Calculated properties

crystal	symmetry	functional	remark	result
La₆BiSbSe₆	#8	r2SCAN meta-GGA	-	calculated minimum direct energy gap 1.261 eV
La₂O₂Cl₅	#65	MACE-MPA-0 (machine-learned potential)	doubtful: it relaxed to a cell whose proportions differ from the given one's by over 8%	formation energy per atom -1.9 eV/atom